Calculated properties

Within r2SCAN+rVV10, 1T-ZrS2 (0001) (P-3m1) (terminated by S over Zr) is found to have a surface energy per unit area of 0.15 J m⁻².
Within r2SCAN, CuIr2O6 (100) (P42/mnm) (terminated by 2 O (out of 3 O) over O (out of 3 O) and CuIr2) is found to have a surface energy per unit area of 1.86 J m⁻².
CuZn2AlSe4 (001) (I-42m) (terminated by a half layer of Zn over 2 Se) was studied in r2SCAN, where its surface energy per unit area equals 0.57 J m⁻².
Within r2SCAN, the (100) surface of YCoGa5 (P4/mmm) (ending in half a plane of Ga over YCoGa2) is found to have a surface energy per unit area of 1.39 J m⁻².
Within r2SCAN, the (110) surface of C49 TiSi2 (Cmcm) (ending in Ti over Si) is found to have a surface energy per unit area of 1.94 J m⁻².
Within r2SCAN+rVV10, GeAs2Te4 (10-110) (R-3m) (terminated by Te over As) is found to have a surface energy per unit area of 0.32 J m⁻².
Within r2SCAN, AgIrSbO6 (0001) (P-31c) (terminated by a half layer of Ag over 3 O) is found to have a surface energy per unit area of 0.43 J m⁻².
Within r2SCAN, the (011) surface of Hf2N2S (Immm) (ending in N over Hf) is found to have a surface energy per unit area of 1.03 J m⁻².
Within r2SCAN+rVV10, CoBi3 (001) (P21/c) (terminated by Bi over Bi and CoBi) is found to have a surface energy per unit area of 0.38 J m⁻².
alpha-Ba2ZrF8 (001) (terminated by F over 2 F) was studied in r2SCAN, where its surface energy per unit area equals 0.63 J m⁻².
Zr2Zn (103) (I4/mmm) (terminated by Zr2Zn over Zr2Zn) was studied in r2SCAN, where its surface energy per unit area equals 1.67 J m⁻².
The (100) surface of HoRh (Pm-3m) (ending in half a plane of Rh over Ho) was studied in r2SCAN, where its surface energy per unit area equals 1.75 J m⁻².
Within r2SCAN+U, a (100)-oriented surface of Ni3Mo2O8(SeO3) (P-1) (terminated by O over Ni, O, O and MoO) is found to have a surface energy per unit area of 0.70 J m⁻².
hexagonal NiSe (10-11) (P63/mmc) (terminated by a half layer of Ni over Se) was studied in r2SCAN, where its surface energy per unit area equals 0.70 J m⁻².
Within r2SCAN, LaNi2Rh3 (10-11) (P6/mmm) (terminated by a half layer of Rh over Ni) is found to have a surface energy per unit area of 2.03 J m⁻².
Within r2SCAN, RbCrO3Cl (100) (P21/c) (terminated by Cl over CrO) is found to have a surface energy per unit area of 0.07 J m⁻².